| compound | case | theory | remark | adsorption energy before reaction, E(adsorbed) − E(separated) [eV] | reaction energy after desorption of the gaseous product, relative to the separated reactants [eV] | reaction energy for the lowest-energy site found, between separated reactants and separated products [eV] | reaction energy ΔE, separated reactants → adsorbed products (before desorption) [eV] | energy required to desorb the gaseous product [eV] |
|---|---|---|---|---|---|---|---|---|
| amorphous SiO$_{2}$ with a surface OH concentration of 4.1 per nm² | reaction O-Si(OMe)3* + H2O → O-Si(OH)(OMe)2* + MeOH (co-reactant's ligand exchange; following O-H* + Si(OMe)4 → O-Si(OMe)3* + MeOH; the grafted Si is bonded to one O of the surface), 1.45 nm² cell | ωB97M-V//r²SCAN+rVV10 | not checked against measurements; one patch of a glass that a learned potential made | -0.45 | 0.27 | 0.05 | -0.08 | 0.35 |